DFT results

HSEsol predicts that Hf2Mn3Ir (R-3m) (-3% biaxial strain in the (11-20) plane) (remark: not the ground state) has a density of states within about 0.2 eV of the Fermi level of 0.341 states/eV per atom, a spin polarisation near the Fermi level of 15.22 % and a largest spin moment on one atom of 3.584 μB.